Calculated properties

SrAu₂O₄ in I4₁/a, tetragonal
functional: r2SCAN's harmonic phonons, and in part a learned potential's expansion of a structure that it relaxed and DFT didn't
band-gap ZPR with r2SCAN phonons: -290 meV
band-gap shift ΔEg at 300 K from the static-lattice value, using r2SCAN phonons: -412 meV
rate of change of the gap with temperature near 300 K, signed: -0.656 meV/K